Simulation summary

- Pt3Zn (Pm-3m), on the lattice of Pt3Sn: GGA-PBEsol electronic density of states near the Fermi level (within about 0.2 eV) 0.988 states/eV per atom, mean magnitude of the group velocity on the Fermi surface 3.991 10⁵ m/s, isotropically averaged Drude plasma energy 5.992 eV, direction-averaged ρλ 6.967 10⁻¹⁶ Ω m²